LC-ωPBE-D3(BJ)/SMD//B3LYP-D4 predicts that the aqueous cleavage of the Ge-O bond of GeF3-OGe(OH)3 (a cluster model of GeO2) by HF2⁻ (3 further explicit waters, etchant at 1 mol/L, associative path) (remark: this method missed its lab check; no saddle was found, so a constrained structure stands in for it; in ωB97M-V/SMD it lies below a neighboring minimum, so is no barrier from that side) has a relative Gibbs energy of TS1 (Ge-F bond forming and H transfer, 25 °C, separated reactants taken as zero) of 15.9 kJ/mol.
ωB97M-V/C-PCM//B3LYP-D4 with no outer waters and a literature proton hydration energy gives the aqueous equilibrium [Si(OH)4] ⇌ [SiO(OH)3]⁻ + H⁺ (remark: the same calculation in ωB97M-V/SMD missed its lab check) a −log Ka at 25 °C of 15.5.
r²SCAN+rVV10//rev-vdW-DF2 gives (CH₃)₃CNH(a) → CH₃C(CH₃)NH(a) + CH₃(a), TiN(100), N/Ti termination (remark: the same calculation in rev-vdW-DF2 missed its lab check) an Ea from the adsorbed reactant of 1.60 eV.
detailed balance with unit sticking on RPBE//rev-vdW-DF2 predicts that H2 adsorbed on Ru(10-11) (remark: the same calculation in rev-vdW-DF2 missed its lab check on binding energies; some starts fell apart, so it may be short-lived) has a log10(k_des/s⁻¹) at 200 °C of 11.3, a log10(k_des/s⁻¹) at 300 °C of 11.8 and a log10(k_des/s⁻¹) at 400 °C of 12.1.
rev-vdW-DF2 gives the Ti(N(CH₃)₂)4 surface species on the Al-terminated (110) face of Al₃Ti a nearest-neighbour Ti_ads–Al_surf distance of 3.15 Å, a shortest bond between an Ti atom of the adsorbate and an Ti atom of the surface of 3.29 Å, a nearest-neighbour N_ads–Al_surf distance of 1.95 Å, a longest Ti–N bond in the adsorbed species of 2.38 Å and a longest C–N bond in the adsorbed species of 1.48 Å.
GGA-PBEsol predicts that layered hexagonal AlN alloyed with Zn and Si (8.33% and 8.33% of the cation sublattice, respectively), flat layers imposed (in-plane lattice fixed to that of wurtzite (0001) at +3% biaxial strain, one Al₄₀Zn₄Si₄N₄₈ special quasirandom structure) (remark: not checked against measurements) has a lattice constant a of 3.202 Å and a c of 4.307 Å.
DD-RSH-CAM predicts that S on O's site in Dy2O3 [Ia-3] has a minimum S–Dy interatomic distance in charge state -1 of 2.49 Å, a S off-site displacement, q = -1 of 0.42 Å, a minimum S–Dy interatomic distance in charge state -2 of 2.49 Å and a S off-site displacement, q = -2 of 0.41 Å.
transition-state theory on optB88-vdW//r²SCAN+rVV10 gives acetylacetone (enol) adsorbed on native oxide of Co metal (wurtzite CoO(0001) model, 5.7 bridging OH groups per nm²) (1.40 nm² periodic slab model) (remark: not checked against measurements; this method nearly closes the oxide's gap) an Arrhenius parameter Ea of molecular desorption at 250 °C of 0.68 eV, a lg(k_des/s⁻¹), molecular desorption, T = 150 °C of 9.5, a lg(k_des/s⁻¹), molecular desorption, T = 250 °C of 11.0, a lg(k_des/s⁻¹), molecular desorption, T = 350 °C of 12.1 and a lg(k_des/s⁻¹), molecular desorption, T = 450 °C of 12.8.
HSE06 ΔSCF on r²SCAN geometries gives an O atom (neighbours Ga at 1.83 Å (which has 4 O), Ga at 1.87 Å (4 O), In at 2.27 Å (6 O); 2.13 Å from the defect) at an O vacancy (charge +2; the missing O was bonded to 1 In and 2 Ga; nearest metals Ga at 2.0 Å, Ga at 2.1 Å, In at 2.2 Å, Ga at 3.2 Å and In at 3.2 Å) in amorphous In-Ga oxide (In:Ga = 3:1) (remark: not checked against measurements; a learned potential made the glass; without the cell's charged background, about 0.2 eV higher per unit of positive charge) a ΔBE(O 1s) relative to the O mean in the defect-free film of 0.95 eV.
HSE predicts that Na_Sn in free-standing monolayer 1T-SnS₂ (remark: such values missed their lab check) has a (-1/-2) thermodynamic transition level above the valence band edge of 2.88 eV, a (-1/-2) thermodynamic transition level below the conduction band edge of -0.35 eV and a (-1/-2) charge transition level relative to the vacuum level of -4.57 eV.
PBEsol ΔSCF on r²SCAN+rVV10 geometries predicts that a C atom (in CH3Al; bonded to 3 H and Al) of reacted AlHMe2 (split into CH3Al (on Co and Si), H (on Co and Si) and CH3 (on Si)) on Si-terminated bare CoSi₂(111) surface (outermost trilayer Si-Co-Si) (at a coverage of 0.91/nm²) (remark: not checked against measurements; other products may be lower) has a core-level C 1s binding-energy shift (relative to C bonded to 3 H and Al in gaseous AlHMe2, after adding the adsorbate-free surface's work function) of -1.32 eV.
harmonic transition-state theory on rev-vdW-DF2 gives IrF* dissociation to Ir* and F* on Ir(111) at a preadsorbed C coverage of 3.9 nm⁻² (periodic surface cell of 1.03 square nanometres) (remark: this method missed its lab check on clean surfaces' barriers; the saddle has no imaginary mode on a rigid slab; the layer rearranges into a higher form than its reference, and a lower one may exist; the search may have missed a lower arrangement of the layer) a decadic logarithm of the forward rate coefficient in s⁻¹ at 200 °C of -6.1, a decadic logarithm of the forward rate coefficient in s⁻¹ at 300 °C of -3.0, a decadic logarithm of the forward rate coefficient in s⁻¹ at 400 °C of -0.7 and a log10 of the reverse rate constant in s⁻¹ at 300 °C, per site at unit coverages of 9.3.